MACE-MPA-0 (machine-learned potential) run on YNiLiSi2 (I-4m2) finished: C44 = 80.20 GPa, Poisson's ratio from the Hill-averaged bulk and shear moduli = 0.228, speed of sound (longitudinal, polycrystalline) = 6.519 km/s, shear sound speed (polycrystalline) = 3.871 km/s, Debye temperature Θ_D from the average sound velocity = 506.6 K